amorphous Al2O3 with 7.2 OH per nm², F atom (bonded to Al of the surface; accepting an H bond from O; one of 2 alike) of reacted ClF3 (split into ClFO (with O from the slab, with no bond to the surface) and 2 × F (on Al)), coverage 0.90 per nm² by HSE06 ΔSCF on r2SCAN+rVV10 geometries (remark: not checked against measurements; one small patch, and a learned potential made the glass; the surface is metastable, as it has a lower form; other products may be lower) => F 1s core-level shift vs. the mean of the non-equivalent Cl-bonded F sites in gaseous ClF<sub>3</sub> -4.27 eV
MnP-type nickel monosilicide (Pnma, No. 62), Ga dopant on a Ni site (Ga<sub>Ni</sub>) by PBEsol (remark: not checked against measurements) => P<sub>min</sub>, lowest principal value of the elastic dipole tensor P<sub>ij</sub> (P > 0 for expansion) 5.7 eV, second-largest principal component of the elastic dipole tensor (positive if the defect expands the lattice) 9.7 eV, largest principal value of the elastic dipole tensor (positive for lattice expansion) 11.9 eV
reaction MoO2I2(g) + 2 H2(g) → Mo(s) + I2(g) + 2 H2O(g) by CCSD(T) with measured sublimation enthalpies => enthalpy of reaction at 298 K -0.32 eV
subsurface interstitial C under the Co/Si-terminated CoSi(100) surface, 1.3 C atoms/nm², most stable site up to 2.15 Å deep by BEEF-vdW on rescaled rev-vdW-DF2 geometries (remark: the same calculation in rev-vdW-DF2 missed its lab check on pure metals; the clean slab may be magnetic) => energy of absorption of carbon with respect to gaseous CH<sub>4</sub> minus 2 H<sub>2</sub> (negative when exothermic) 3.52 eV
zincblende GaN with 33.3% Gd cation substitution, no applied stress, one SQS realization with cell contents Ga<sub>32</sub>Gd<sub>16</sub>N<sub>48</sub> by r2SCAN+rVV10 => mean atomic charge of Ga from Bader analysis 1.60 e, mean atomic charge of Gd from Bader analysis 1.86 e, mean atomic charge of N from Bader analysis -1.69 e
aminated monoclinic HfO2(001), with 3.8 bridging NH2 and 3.8 bridging OH per nm², etch step HF(g) → F (on 1 Hf) + H (on 1 O) (HF splitting its H-F bond, starting over Hf and O), 1.06 nm² cell by HSE06-D3(BJ)//r2SCAN+rVV10 (remark: not checked against measurements; the surface is metastable, as it has a lower form) => E(product) − E(separated reactants) -1.20 eV, overall reaction energy of the same dissociative step from non-interacting reactants to the most stable final state found (which may not be bonded as written) -1.39 eV
Hf<sub>0.5</sub>Zr<sub>0.5</sub>O<sub>2</sub>, tetragonal, S.G. P42/nmc, Hf<sub>16</sub>Zr<sub>16</sub>O<sub>64</sub> SQS supercell, one configuration, matched to the polar phase's (011) plane at 0% biaxial strain, own lowest-energy orientation by r2SCAN+rVV10 (remark: this method missed its lab check; functionals disagree widely) => average low-frequency dielectric constant at constant strain 68.9, zero-frequency out-of-plane permittivity, strain-clamped, with in-plane fourfold axis 101.3, smallest principal static relative permittivity, strain-clamped 17.4, intermediate principal static dielectric constant (strain-clamped) 88.0, largest eigenvalue of the static dielectric tensor at fixed strain 101.3
the reaction cyclo[CH(SiI2)CHCHCHCH]* → cyclo[CH(SiI)CHCHCHCH]* + I* on Ni-terminated δ-Ni2Si(100) (axes b < a < c) by rev-vdW-DF2 (remark: not checked against measurements) => reaction energy E<sub>rxn</sub>, non-interacting separate adsorbates -0.32 eV
HfZrO4 (P-1), interstitial Al, an ordered alloy by r2SCAN with HSE06 band edges (remark: a lower state may be missing; such peaks were too low in GaN) => luminescence peak if a centre of charge +1 captures a hole radiatively 2.68 eV
Ge(110) with adsorbed H covering the rest of the surface, band of the bend of GeH bonded to three Ge (2 modes per cell) at the reacting site before the step SiH3CH3(g) → SiH2CH3* + H* (at two bonded surface atoms (bare Ge and bare Ge)), supercell cross-section 1.4 nm² by PBEsol (remark: not checked against measurements) => IR intensity per cell from the dynamic dipole normal to the surface 1.2 km/mol
third transition state in the aqueous cleavage of the Si-Si bond of Si(OSiH3)(SiH3)(OH)-SiH3 (a cluster model of silicon with oxygen) by HF2⁻, 3 further explicit waters, etchant at 1 mol/L, associative path; at this point: H transfer by B3LYP-D4/C-PCM => d(Si–Si) for the bond to the leaving group 4.151 Å, absolute value of the imaginary frequency 192 1/cm
the gas-phase reaction ZnH(NEtMe) → ZnH + NEtMe by a collision-limit estimate on ωB97M(2)//PBE0-D3(BJ) (remark: not checked against measurements) => log10 of an upper bound on the high-pressure rate constant in s⁻¹ at 200 °C -15.5, log10 of an upper bound on the high-pressure rate constant in s⁻¹ at 300 °C -9.7, log10 of an upper bound on the high-pressure rate constant in s⁻¹ at 400 °C -5.6
clean Pt(111) surface after uptake of 7.5 O atoms/nm², 0.80 nm^2 surface supercell by RPBE//r2SCAN+rVV10 (remark: a rebuilt layer, which a real surface needn't reach; r2SCAN+rVV10 missed its lab check on level shifts; r2SCAN+rVV10's magnetism here may be an artefact) => vacuum level relative to the Fermi level 5.91 eV, work function change relative to the unmodified surface 0.41 eV
gas-phase dissociative ionization e⁻ + MoCl4(NEt2) → MoCl4 + NEt2⁺ (rearranged) + 2 e⁻ by PBE0-D3(BJ)//ωB97X-D3(BJ) (remark: not checked against measurements) => thermochemical reaction threshold ΔE(0 K) 6.97 eV
OH⁻ attack on Si(GeH<sub>3</sub>)F<sub>2</sub>–H (molecular model of SiGe) in water with rupture of the Si–H bond, explicit solvation by 3 further H2O, 1 mol dm⁻³ etchant, by an associative mechanism by LC-ωPBE-D3(BJ)/SMD//B3LYP-D4 (remark: this method missed its lab check; in ωB97M-V/SMD it lies below a neighboring minimum, so is no barrier from that side) => Gibbs free energy change at 25 °C from the separated reactants to the third transition state (2 H transfers) 18.1 kJ mol⁻¹
zincblende zinc(II) selenide, Cu dopant on a Zn site (Cu<sub>Zn</sub>) by DD-RSH-CAM (remark: this method missed its lab check on levels) => emission linewidth at 300 K for electron capture by the 0 charge state 0.26 eV
4H-SiC (P63mc), Re on Si's site, on the quasi-cubic site of Si, net spin 1 μB at charge +2 and 2 μB at charge +1 by r2SCAN (remark: one charge would lose its carrier to a band; such values missed their lab check) => emission linewidth at 0 K for electron capture by the +2 charge state 0.39 eV
clean (110) surface of NiAl, O atom (bonded to 2 Al and Ni of the surface) of reacted N2O (split into N2 (on Ni) and O (on Al and Ni)), surface coverage 1.08 nm⁻² by r2SCAN+rVV10 (remark: other products may be lower) => oxygen–aluminum bond distance to the surface 1.80 Å, oxygen–nickel bond distance to the surface 1.98 Å, height h above the top non-H atom of the adsorbate-free slab 1.0 Å
amorphous In-Zn oxide (In:Zn = 1:3), O atom (bonded to 4 Zn; 3.39 Å from the defect) at an O vacancy (charge +2; the missing O was bonded to 2 In and 1 Zn; nearest metals In at 2.3 Å, Zn at 2.3 Å, In at 2.7 Å, Zn at 2.8 Å and Zn at 2.9 Å) by r2SCAN (remark: not checked against measurements; a learned potential made the glass; without the cell's charged background, about 0.2 eV higher per unit of positive charge; with the core hole its sign may differ) => initial-state contribution to the O 1s binding energy shift from the average over O atoms in the defect-free film 0.62 eV, initial-state chemical shift of the O 1s XPS binding energy from the same atom's defect-free value 0.20 eV
the gas-phase reaction ReO3Br → ReO3 + Br by ωB97M-V//PBE0-D3(BJ) => bond dissociation enthalpy at 298 K 324.4 kJ mol⁻¹, ΔG<sub>r</sub> at 298 K and 1 bar 282 kJ mol⁻¹, ΔG<sub>r</sub> at 500 K and 1 bar 254 kJ mol⁻¹, ΔG<sub>r</sub> at 700 K and 1 bar 226 kJ mol⁻¹
outward migration of sulfur at Ir(111), areal density 1.7 S atoms/nm², from the strongest binding site no more than 2.15 Å below the surface to the strongest one on it by rev-vdW-DF2 + harmonic transition-state theory (remark: not checked against measurements; metastable, as a structure with a displaced host atom lies lower) => log₁₀[k(200 °C)/s⁻¹] 12.8, log₁₀[k(300 °C)/s⁻¹] 12.8, log₁₀[k(400 °C)/s⁻¹] 12.9
amorphous SiO2, reaction Si-O + H2O → Si-OH + H-O of one molecule with one Si-O bond, at one 1.63 Å bond picked for a low transition state, with the attacked Si bonded to 4 O, and the leaving O to 2 Si at an angle of 117° to the bond, with the molecule beside it, before it reacts by r2SCAN+rVV10 (remark: a learned potential made the glass) => Bader charge on the attacked Si atom 3.25 e, Bader charge on the leaving O atom -1.62 e, Bader charge q of the O from the incoming molecule -1.24 e, QTAIM charge of the transferred H atom 0.62 e
transition state of the gas-phase protolysis Rh(C2H4)2Cp + CH3OH → Rh(C2H4)2(CH3O) + CpH, on the singlet surface by ωB97X-D3(BJ) => length of the forming H–C bond 1.24 Å, Mayer's bond order for the nascent hydrogen-carbon bond 0.66
gas-phase dissociative electron attachment e⁻ + LaMeCl2 → LaMeCl + Cl⁻ by CCSD(T)//ωB97X-D3(BJ) (remark: not checked against measurements) => thermochemical reaction threshold ΔE(0 K) 1.73 eV